Calculated properties

Task: estimate the GGA-PBEsol result for La$_{2}$Ge$_{2}$S$_{3}$OCl$_{2}$ (space group No. 6).
Answer: electron effective mass 0.56 m0

Task: estimate the PET-MAD-S 1.6 (machine-learned potential) result for W$_{5}$MoNb$_{4}$Al$_{2}$ (space group No. 8).
Answer: VRH shear modulus G 73.76 GPa, E$_{VRH}$ 196.1 GPa, highest phonon frequency at q = 0 for the cell used in the calculation 326.6 cm⁻¹, AlNb$_{2}$Mo$_{3}$–AlNb$_{2}$W$_{3}$ mixing energy (Cmmm endmembers as reference) 4.626 meV atom⁻¹, ν$_{VRH}$ 0.329 and longitudinal wave speed c$_{L}$ in a polycrystal 4.863 km/s

Q: What does LC-ωPBE give for CdCu$_{2}$GeS$_{3}$Se (space group No. 8)?
A: The calculated bandgap energy is 6.48 eV.

Q: What does PET-OMat-S (machine-learned potential) give for Ni$_{2}$TiSi$_{2}$ (space group No. 127)?
A: The formation energy is -0.51 eV/atom.

Q: What does r²SCAN give for HfFeGa5 (space group P4/mmm)?
A: The ρ$_{calc}$ is 8.803 g/cc, the average nearest-neighbor distance ⟨d$_{NN}$⟩ is 2.541 Å, the lattice constant a is 4.075 Å, the lattice parameter c is 6.624 Å and the average Hf-site bond length (12 nearest neighbors) is 2.879 Å.

Q: What does r²SCAN give for CaLiYIn (space group F-43m) (on the lattice of CaLiScIn)?
A: The density of states N(E) averaged over approximately E$_{F}$ ± 0.2 eV is 0.554 states/eV per atom and the Fermi velocity averaged over the Fermi surface is 4.010 10⁵ m/s.

Task: estimate the WC result for NiPtAl$_{4}$ (space group No. 10).
Answer: density of states N(E) averaged over approximately E$_{F}$ ± 0.4 eV 0.352 states/eV per atom

Task: estimate the HSE result for SnIn$_{2}$TeO$_{8}$ (space group No. 65) (at 2 gigapascals).
Answer: lattice constant a 6.620 Å, lattice constant b 6.923 Å, lattice parameter c 6.385 Å, ρ$_{calc}$ 6.854 g/cc, average nearest-neighbor distance ⟨d$_{NN}$⟩ 1.960 Å and smallest first-neighbour distance of tin 1.966 Å